{"formula": "CoCu3Ni", "sg": "Cm", "xc": "PBEsol", "remark": "doubtful: the cell and its end members may not have kept one structure", "Co4Ni–Cu4Ni mixing energy (I4/m endmembers as reference) [meV per atom]": 102.6}